Task: estimate the r2SCAN+rVV10 result for BaSrSb₄ (space group Pm, No. 6).
Answer: first-neighbor distance r(Sb–Sb) 2.90 angstrom, nearest-neighbour bond length d(Sr–Sb) 3.42 angstrom and nearest-neighbour bond length d(Ba–Sb) 3.52 angstrom

Task: estimate the r2SCAN result for TaRhAu (space group Imm2, No. 44).
Answer: nearest-neighbour bond length d(Ta–Rh) 2.70 angstrom and nearest-neighbour bond length d(Rh–Au) 2.77 angstrom

Task: estimate the r2SCAN result for La₅CoGa₂ (space group Pbam, No. 55).
Answer: nearest-neighbour bond length d(La–Co) 2.53 angstrom and nearest-neighbour bond length d(La–Ga) 3.15 angstrom

Q: What does r2SCAN+rVV10 give for Sr₂AgP (space group Cmcm, No. 63)?
A: The nearest-neighbour bond length d(Sr–P) is 2.95 angstrom and the first-neighbor distance r(Ag–Ag) is 3.23 angstrom.

Q: What does r2SCAN+U give for Ba4LaCrTi4O15 (space group Cmmm)?
A: The nearest-neighbour bond length d(Ti–O) is 1.94 angstrom, the nearest-neighbour bond length d(Cr–O) is 1.99 angstrom, the nearest-neighbour bond length d(La–O) is 2.68 angstrom and the nearest-neighbour bond length d(Ba–O) is 2.75 angstrom.

Task: estimate the r2SCAN result for Mg5Pt6Cu (space group Immm).
Answer: nearest-neighbour bond length d(Mg–Pt) 2.67 angstrom and nearest-neighbour bond length d(Pt–Cu) 2.70 angstrom

Q: What does r2SCAN+rVV10 give for SrYCuTe₃ (space group P2₁/m, No. 11)?
A: The nearest-neighbour bond length d(Cu–Te) is 2.65 angstrom, the nearest-neighbour bond length d(Y–Te) is 3.00 angstrom and the nearest-neighbour bond length d(Sr–Te) is 3.33 angstrom.

Q: What does r2SCAN+rVV10 give for RbIn₅I₆ (space group C2/m, No. 12)?
A: The nearest-neighbour bond length d(In–I) is 3.42 angstrom and the nearest-neighbour bond length d(Rb–I) is 3.55 angstrom.

Q: What does r2SCAN give for La₄Mg₃Rh₂ (space group P2/m, No. 10)?
A: The nearest-neighbour bond length d(La–Rh) is 2.77 angstrom and the nearest-neighbour bond length d(Mg–Rh) is 3.05 angstrom.

Task: estimate the r2SCAN+U result for Na₂Np₂O₇ (sodium dineptunate) (space group P2₁/c, No. 14).
Answer: nearest-neighbour bond length d(Np–O) 1.83 angstrom and nearest-neighbour bond length d(Na–O) 2.45 angstrom

Q: What does r2SCAN give for UIr2Ge2 (space group P4/nmm)?
A: The nearest-neighbour bond length d(Ir–Ge) is 2.40 angstrom and the nearest-neighbour bond length d(U–Ir) is 3.21 angstrom.

Q: What does r2SCAN give for NaTlSiF₆ (space group P312, No. 149)?
A: The nearest-neighbour bond length d(Si–F) is 1.70 angstrom, the nearest-neighbour bond length d(Na–F) is 2.28 angstrom and the nearest-neighbour bond length d(Tl–F) is 2.80 angstrom.

Q: What does r2SCAN give for Ba2MgAg6In (space group C2/m)?
A: The nearest-neighbour bond length d(Mg–Ag) is 2.73 angstrom, the first-neighbor distance r(Ag–Ag) is 2.79 angstrom, the nearest-neighbour bond length d(Ag–In) is 2.79 angstrom and the nearest-neighbour bond length d(Ba–Ag) is 3.51 angstrom.

Task: estimate the r2SCAN result for Y₂InNpO₈ (space group Cmmm, No. 65).
Answer: nearest-neighbour bond length d(Np–O) 1.99 angstrom, nearest-neighbour bond length d(In–O) 2.03 angstrom and nearest-neighbour bond length d(Y–O) 2.19 angstrom

Q: What does r2SCAN+rVV10 give for C₃₂H₂₆CoF₆N₄O₆ (space group P1̄, No. 2)?
A: The nearest-neighbour bond length d(Co–O) is 2.11 angstrom.

Task: estimate the r2SCAN result for Sr₃CaAu₂ (space group C2/m, No. 12).
Answer: first-neighbor distance r(Au–Au) 3.00 angstrom, nearest-neighbour bond length d(Ca–Au) 3.07 angstrom and nearest-neighbour bond length d(Sr–Au) 3.16 angstrom

Q: What does r2SCAN give for WIr2 (space group Pnma)?
A: The nearest-neighbour bond length d(W–Ir) is 2.69 angstrom.

Task: estimate the r2SCAN result for Mg4Ru2GeSi (space group P-6m2).
Answer: nearest-neighbour bond length d(Ru–Ge) 2.43 angstrom, nearest-neighbour bond length d(Ru–Si) 2.43 angstrom, nearest-neighbour bond length d(Mg–Ru) 2.84 angstrom and first-neighbor distance r(Mg–Mg) 2.85 angstrom

Q: What does r2SCAN give for V₂Co₉Ni (space group P4/mmm, No. 123)?
A: The first-neighbor distance r(Co–Co) is 2.45 angstrom, the nearest-neighbour bond length d(Co–Ni) is 2.45 angstrom and the nearest-neighbour bond length d(V–Co) is 2.47 angstrom.

Q: What does r2SCAN give for Y₄AlSb (space group F4̄3m, No. 216)?
A: The nearest-neighbour bond length d(Y–Sb) is 3.03 angstrom and the nearest-neighbour bond length d(Y–Al) is 3.13 angstrom.

Task: estimate the r2SCAN+rVV10 result for In₃Sn₄Te₈ (space group C2/m, No. 12).
Answer: nearest-neighbour bond length d(In–Te) 3.05 angstrom and nearest-neighbour bond length d(Sn–Te) 3.07 angstrom

Q: What does r2SCAN+rVV10 give for BaYAlSe₄ (space group P2₁/m, No. 11)?
A: The nearest-neighbour bond length d(Al–Se) is 2.33 angstrom, the nearest-neighbour bond length d(Y–Se) is 2.85 angstrom and the nearest-neighbour bond length d(Ba–Se) is 3.11 angstrom.

Task: estimate the r2SCAN result for Tl₃PaF₈ (space group Pm3̄m, No. 221).
Answer: nearest-neighbour bond length d(Pa–F) 2.22 angstrom and nearest-neighbour bond length d(Tl–F) 2.84 angstrom

Task: estimate the r2SCAN result for MgAg₃Zn₂ (space group P4/mmm, No. 123).
Answer: nearest-neighbour bond length d(Ag–Zn) 2.71 angstrom and nearest-neighbour bond length d(Mg–Ag) 2.86 angstrom